compound & symmetry & functional & remark & CBM effective mass [m₀] \\
\hline
orthorhombic Te$_{2}$MoO$_{9}$ & Cmmm & DFT (LDA) & doubtful: the gap is so narrow that the bands may be inverted & 0.36 \\